We ran r²SCAN+SOC on a W dopant on a Nb site in monoclinic Ta6Nb2CN3 (space group #10) (substitution level 1/4) and found that its N(E) within ~0.4 eV of E_F is 0.400 states/eV per atom.

When an Ir dopant on a Mg site in cubic Mg2Si (magnesium silicide) (space group #225) (substitution level 1/32) is calculated with PET-OMat-S (machine-learned potential), the substitution energy is 0.60 eV.

We ran PBEsol on As substituting for Ge in BaIn4Ge2 (space group P42/mnm) (1 in 8) (remark: doubtful) and found that its substitution energy is -0.25 eV.

We ran PBEsol on Si substituting for P in LiMnPO5 (space group P-1) (1 in 4) and found that its net spin magnetization integrated over the cell is 1 Bohr magnetons and its max. atomic spin moment m_s is 2.243 Bohr magnetons.